Formula & Symmetry & measured & Functional & Shear modulus of elasticity [GPa] & Elastic modulus (E) [GPa] \\
\hline
Mn$_3$V$_2$Ti$_3$ & Immm, orthorhombic & - & r2SCAN & 71 & 173 \\
HfCd & P4/nmm & - & r2SCAN & 39 & 102 \\
GaPt$_3$Ni & Cmcm, orthorhombic & - & r2SCAN & 74 & 200 \\
Ni$_{10}$SrAs$_6$ & Pnma, orthorhombic & - & r2SCAN & 43 & 115 \\
BiCs$_2$Sb$_2$ & Fmmm, orthorhombic & - & r²SCAN+rVV10 & 3 & 9 \\
Sn$_2$OF$_2$ & C2/m, monoclinic & - & r²SCAN+rVV10 & 16 & 39 \\
CaCoSi2O6 & C2/c & - & r²SCAN+U & 64 & 163 \\
Cu8Hg3IrSi4Te8Se8 & C2 & - & r²SCAN+rVV10 & 23 & 62 \\
Sn$_2$MnI$_6$ & C2/m, monoclinic & - & r²SCAN+U+rVV10 & 11 & 27 \\
Ni6CuAl & P4/mmm & - & r²SCAN+rVV10 & 92 & 241 \\
VNiO$_4$ & C2/m, monoclinic & - & r2SCAN & 59 & 156 \\
Nb5Cu & Cmmm & - & r2SCAN & 47 & 129 \\
Mo$_2$N (dimolybdenum nitride) & I4$_1$/amd, tetragonal & Mo2N (fcc, Fm-3m): Young's modulus 401 GPa (film, nanoindentation) & r2SCAN & 92 & 252 \\
Ru$_3$LaB$_2$ & P6/mmm, hexagonal & - & r2SCAN & 103 & 268 \\
CoPrGe & P4/nmm, tetragonal & - & r2SCAN & 43 & 108 \\
AlMnCo$_2$ & Fm$\bar{3}$m, cubic & - & r2SCAN & 118 & 295 \\
Pd$_3$NiSi$_4$ & P2$_1$/m, monoclinic & - & r2SCAN & 70 & 184 \\
Sr5Sn2Bi & I4/mcm & - & r2SCAN & 22 & 54 \\
Y$_3$C & C2/m, monoclinic & - & r²SCAN+D4 & 24 & 62 \\
NbCrSi & P-62m & - & r2SCAN & 113 & 279 \\
chalcopyrite Ga$_2$SbAs & - & - & r2SCAN & 40 & 100 \\
thallium indium disulfide-III & P6$_3$/mmc, hexagonal & - & r2SCAN & 25 & 65 \\
Pd$_2$NiTe$_2$ & Ibam, orthorhombic & - & r2SCAN & 27 & 74 \\
VRa$_6$O$_8$ & Fm$\bar{3}$m, cubic & - & r2SCAN & 35 & 90 \\
Sn$_7$Pd$_5$ & C2, monoclinic & - & r2SCAN & 35 & 92 \\
YNi2Si & Pnma & - & PBEsol & 60 & 158 \\
SbTeSe$_4$ & P$\bar{1}$, triclinic & - & r²SCAN+rVV10 & 15 & 37 \\
Al$_2$PbO$_5$ & Cmcm, orthorhombic & - & r2SCAN & 59 & 158 \\
AlYSe$_3$ & Pm, monoclinic & - & r²SCAN+rVV10 & 19 & 47 \\
Sc3Zr2 & C2/m & - & r2SCAN & 40 & 99 \\
Ga$_2$Ta$_5$Ge & I4/mcm, tetragonal & - & r2SCAN & 88 & 231 \\
Ga$_3$Sc$_{10}$Sb$_3$ & Amm2, orthorhombic & - & r2SCAN & 59 & 142 \\